DFT results

MACE-MPA-0 (machine-learned potential) gives the (11-20) surface of HfMoN2 (P-6m2) (8.8 Å film) a specific surface energy of 1.5 J/m². r2SCAN predicts that HfPtSi (Pnma, orthorhombic) (remark: doubtful: it includes the strain energy of another functional's geometry) has a formation energy of -1.1 eV atom⁻¹. HSE06+D3(BJ)-ATM gives ordered Hf0.75Ti0.25O2 (I-42m, tetragonal) a theoretical widest DOS gap near the Fermi level EF of 5.092 eV and a theoretical ε(lowest unoccupied) − ε(highest occupied) of 5.092 eV. PBE gives the (010) face of Cd5HgS6 (Cm, monoclinic) (18.9 Å thick film) a theoretical lowest direct bandgap of 1.043 eV. WC predicts that the (11-20) face of ordered Hg0.5Zn0.5Te (R3m, rhombohedral) (11.1 Å thick film) (remark: doubtful: it includes the strain energy of another functional's geometry) has a specific surface energy of 0.3 J/m². PBEsol gives the (100) face of WCrSi4 (C2/m, monoclinic) (15.3 Å thick film) (remark: doubtful) an average distance from each atom to its closest neighbor of 2.496 angstrom, a separation of the film's two opposite outermost atomic planes of 13.88 angstrom and a shortest interatomic distance d_min of 2.445 angstrom. PBEsol gives S substituting for N (next to 3 Ge) in Ge5SiN8 (I-4) (12.5% S) a length of lattice vector a of 7.059 angstrom, a c lattice constant of 6.773 angstrom, an average distance from the dopant site to its 3 nearest neighbors of 2.226 angstrom and a relative variation of the volume per atom of 9.462 %. MACE-MPA-0 (machine-learned potential) gives MgZnSe2 (R3m) a lowest zone-centre optic mode frequency (negative when imaginary) of 52.50 cm-1. MS2 gives the (0001) face of Li3Ga2 (R-3m, rhombohedral) (13.8 Å thick film) a theoretical electronic band gap of 0.0 eV. PET-MAD-S 1.6 (machine-learned potential) predicts that a neutral Nb vacancy (VNb) in HfNb2CN2 (P-3m1, trigonal) (relative to the pure elements, supercell of 24 atoms) has a defect formation enthalpy ΔHf of 2.3 eV. PBE predicts that the (001) surface of SnSe2 (Fd-3m) (5.5 Å film) has a valence band maximum below the vacuum level of 5.5 eV. PET-OMat-S (machine-learned potential) predicts that the (001) face of BaS2 (Cmcm, orthorhombic) (9.0 Å thick film) has a specific surface energy of 0.3 J/m².